| Compound | System | Functional | Remark | Δφ<sub>bn</sub> (positive if EWF rises) [eV] |
|---|---|---|---|---|
| La on Hf's site in a stack of orthorhombic Hf0.5Zr0.5O2 between TiN(111) electrodes with 5.6 more O per nm² | 2.8 Å from the electrode's outer plane at interface 1, at a site bonded to 7 O, 6.3×10¹³ per cm² | LAK | one site in one model; the oxide holds a little charge at the Fermi level; only its sign was checked against measurements | 0.10 |